Calculated properties

## rhombohedral PrZnPO
HSE06 results
V/N: 18.2 A^3/atom

## (001) In2ZrSe3 surface in P21/m, no. 11
r2SCAN results
surface energy per unit area: 0.12 J/m²

## CeHf7O16 in P-1, no. 2
Boltzmann equation in r2SCAN results
mean fractional phonon linewidth ⟨Γ/ω⟩ at room temperature from r²SCAN: 1.9 %

## La2Cu2MgO6 in I4/mmm, no. 139
r2SCAN+U results
maximum local moment m_max: 0.58 μ_B
magnetization: 0.00 T
ferromagnetic stabilization energy relative to the lowest competing magnetic order: -188 meV per magnetic atom